Calculated properties

WMo2TaO8 (No. 10), +2.25% shear, axes [100] and [001] by OFR2 -> density of states within about 0.4 eV of the Fermi energy 0.431 states/eV per atom
Ni2Pd4Au3In3 (No. 156) by DFT (LDA) -> density of states within about 0.4 eV of the Fermi energy 0.591 states/eV per atom
TiSe (No. 62) by DFT-PBEsol -> density of states within about 0.4 eV of the Fermi energy 0.618 states/eV per atom
NpNi2Sn2 (I4/mmm) by hybrid DFT (HSE06) -> density of states within about 0.4 eV of the Fermi energy 0.501 states/eV per atom